First-principles data

Calculations on the magnesium–vacancy pair (VC–MgC) in cubic carbon (Fd-3m, cubic) (charge -2, spin 1, about D3d symmetry, nucleus: C with 4 C at 1.50 to 1.55 Å, 1.5 Å from the atom with the most spin, mean of 6 alike) with HSE06 yield a principal ¹³C hyperfine value (smallest in size) of -4.27 MHz, a principal ¹³C hyperfine value (middle in size) of -5.35 MHz, a principal ¹³C hyperfine value (largest in size) of -5.58 MHz and a core-polarization part of the isotropic ¹³C hyperfine coupling of 0.50 MHz.
Calculations on the oxygen-silicon pair (O_i–Si_C) in 4H-silicon carbide (4H polytype, charge +1, spin 1/2, on the quasi-cubic site of C, about C1 symmetry, nucleus: C with 4 Si at 1.86 to 1.90 Å, 3.08 Å from the atom with the most spin, mean of 2 alike) with HSE06 (remark: this charge is never the stable one) yield a principal ¹³C hyperfine value (smallest in size) of 9.85 MHz, a principal ¹³C hyperfine value (middle in size) of 10.0 MHz, a principal ¹³C hyperfine value (largest in size) of 18.2 MHz and a core-polarization part of the isotropic ¹³C hyperfine coupling of -2.72 MHz.